Calculated properties

GaMe3 adsorbed on α-cristobalite SiO2(101) with 2.4 OSiMe3 and 2.4 OH per nm², molecular adsorption, coverage 0.61 nm⁻² by r2SCAN+rVV10 (remark: distant slab atoms move, so it may depend on the cell's size; one of several forms of this termination) → slab deformation energy 0.33 eV, energy cost of distorting the adsorbate from its free geometry to its adsorbed geometry 0.12 eV, interaction energy between the deformed adsorbate and the deformed surface -1.13 eV, E_ads,nl (nonlocal dispersion part of the adsorption energy) -0.55 eV
RuCp2 adsorbed on bare anatase TiO2(101), molecular adsorption, coverage 0.86 nm⁻² by r2SCAN+rVV10 → slab deformation energy 0.07 eV, energy cost of distorting the adsorbate from its free geometry to its adsorbed geometry 0.02 eV, interaction energy between the deformed adsorbate and the deformed surface -0.75 eV, E_ads,nl (nonlocal dispersion part of the adsorption energy) -0.39 eV